First-principles data

We ran DFT (r2SCAN) on a Ga atom (bonded to 4 O; 3.44 Å from the defect) at an O vacancy (charge 0; the missing O was bonded to 3 In and 1 Ga; nearest metals In at 1.5 Å, Ga at 1.8 Å, In at 2.6 Å, In at 2.7 Å and Ga at 3.2 Å) in amorphous InGaZnO4 with a low mass density of 5.53 g cm⁻³ (remark: not checked against measurements; a learned potential made the glass; includes a lasting rearrangement of the glass; with the core hole its sign may differ) and found that its initial-state Ga 1s core-level binding energy shift relative to the Ga average in the defect-free film is -0.33 eV and its initial-state contribution to the Ga 1s binding energy shift, referenced to the same atom with no defect present is 0.01 eV.